compound	case	functional	remark	result
gaseous Ti(NEtMe)3	name: tris(ethylmethylamido)titanium	binary-encounter-Bethe (BEB) theory on G0W0 levels//ωB97X-D3(BJ)	not checked against measurements	maximum of the total ionization cross section σ_ion(E) for electron collisions 40.2 Å²; energy of the electron-impact ionisation cross-section maximum 72 eV
gaseous GeH2(vinyl)	name: dihydrido(vinyl)germanium	binary-encounter-Bethe (BEB) theory on G0W0 levels//ωB97X-D3(BJ)	this method missed its lab check	maximum of the total ionization cross section σ_ion(E) for electron collisions 9.95 Å²
gaseous ZnCl2(AsH3)	name: (arsine)dichlorozinc	binary-encounter-Bethe (BEB) theory on G0W0 levels//ωB97X-D3(BJ)	this method missed its lab check	maximum of the total ionization cross section σ_ion(E) for electron collisions 14.9 Å²
gaseous ZnCl2(PH3)	name: dichloro(phosphine)zinc	binary-encounter-Bethe (BEB) theory on Hartree-Fock orbitals with an ωB97M-V threshold	this method missed its lab check	maximum of the total ionization cross section σ_ion(E) for electron collisions 13.4 Å²
gaseous GeF(NH2)2	name: diamidofluorogermanium	binary-encounter-Bethe (BEB) theory on Hartree-Fock orbitals with an ωB97M-V threshold	this method missed its lab check	maximum of the total ionization cross section σ_ion(E) for electron collisions 8.69 Å²
gaseous GeHF2Cl	name: chlorodifluorogermane	binary-encounter-Bethe (BEB) theory on G0W0 levels//ωB97X-D3(BJ)	this method missed its lab check	maximum of the total ionization cross section σ_ion(E) for electron collisions 8.36 Å²
gaseous RuH2(CO)	name: carbonyldihydridoruthenium	binary-encounter-Bethe (BEB) theory on G0W0 levels//ωB97X-D3(BJ)	not checked against measurements	maximum of the total ionization cross section σ_ion(E) for electron collisions 11.0 Å²; energy of the electron-impact ionisation cross-section maximum 75 eV
gaseous NbBr3	name: niobium tribromide	binary-encounter-Bethe (BEB) theory on G0W0 levels//ωB97X-D3(BJ)	not checked against measurements	maximum of the total ionization cross section σ_ion(E) for electron collisions 17.9 Å²; energy of the electron-impact ionisation cross-section maximum 61 eV
gaseous GeOBr2	name: dibromooxogermanium	binary-encounter-Bethe (BEB) theory on Hartree-Fock orbitals with an ωB97M-V threshold	this method missed its lab check	maximum of the total ionization cross section σ_ion(E) for electron collisions 11.3 Å²
gaseous SiCl2(NCMe)	name: (acetonitrile)dichlorosilicon	binary-encounter-Bethe (BEB) theory on G0W0 levels//ωB97X-D3(BJ)	this method missed its lab check	maximum of the total ionization cross section σ_ion(E) for electron collisions 17.6 Å²
gaseous CoBr	name: cobalt monobromide	binary-encounter-Bethe (BEB) theory on G0W0 levels//ωB97X-D3(BJ)	not checked against measurements	maximum of the total ionization cross section σ_ion(E) for electron collisions 8.19 Å²; energy of the electron-impact ionisation cross-section maximum 88 eV
gaseous Mo(CO)4(PF3)	name: tetracarbonyl(trifluorophosphine)molybdenum	binary-encounter-Bethe (BEB) theory on G0W0 levels//ωB97X-D3(BJ)	not checked against measurements	maximum of the total ionization cross section σ_ion(E) for electron collisions 23.7 Å²; energy of the electron-impact ionisation cross-section maximum 92 eV
gaseous ZnMe(NHtBu)	name: (tert-butylamido)(methyl)zinc	binary-encounter-Bethe (BEB) theory on Hartree-Fock orbitals with an ωB97M-V threshold	this method missed its lab check	maximum of the total ionization cross section σ_ion(E) for electron collisions 18.8 Å²
gaseous GaH2F	name: fluorodihydridogallium	binary-encounter-Bethe (BEB) theory on Hartree-Fock orbitals with an ωB97M-V threshold	this method missed its lab check	maximum of the total ionization cross section σ_ion(E) for electron collisions 4.48 Å²
gaseous La(iPr-fmd)	name: (N,N'-diisopropylformamidinato)lanthanum	binary-encounter-Bethe (BEB) theory on G0W0 levels//ωB97X-D3(BJ)	not checked against measurements; a ground state's spin is unsure	maximum of the total ionization cross section σ_ion(E) for electron collisions 33.2 Å²; energy of the electron-impact ionisation cross-section maximum 64 eV
gaseous InMe2(GeH3)	name: (germyl)dimethylindium	binary-encounter-Bethe (BEB) theory on Hartree-Fock orbitals with an ωB97M-V threshold	this method missed its lab check	maximum of the total ionization cross section σ_ion(E) for electron collisions 14.9 Å²